Y2AuP2O (C2/m), F substituting for O, 1 in 6
functional: HSE12
density of states N(E) averaged over approximately E_F ± 0.4 eV: 0.119 states/eV per atom

AuAsTe (#62), neutral V_Te, 24-atom cell
functional: HISS
density of states N(E) averaged over approximately E_F ± 0.4 eV: 0.248 states/eV per atom

ordered NiTe0.5Se1.5 (#166)
functional: r2SCAN+D3(BJ)
density of states N(E) averaged over approximately E_F ± 0.4 eV: 0.494 states/eV per atom

MoCu (P4/mmm), Nb substituting for Mo, 1 in 16
functional: mBEEF
density of states N(E) averaged over approximately E_F ± 0.4 eV: 0.685 states/eV per atom